hexagonal InPdMg2 (P63/mmc) was studied in r²SCAN, where its unscreened plasma energy of free electrons equals 6.24 eV, its least unscreened plasma energy over polarisations equals 4.84 eV, its lowest plasmon equals 12.58 eV, its plasmonic quality −ε1/ε2 at 633 nm equals 0.35, its sunlight absorbed by an opaque piece equals 34 % and its daylight through a 10 nm film equals 25 %. Within r²SCAN, Mg4Au2Sn (R-3m) is found to have a unscreened plasma energy of free electrons of 5.53 eV, a least unscreened plasma energy over polarisations of 5.09 eV, a lowest plasmon of 10.87 eV, a plasmonic quality −ε1/ε2 at 633 nm of 0.52, a sunlight absorbed by an opaque piece of 26 % and a daylight through a 10 nm film of 16 %.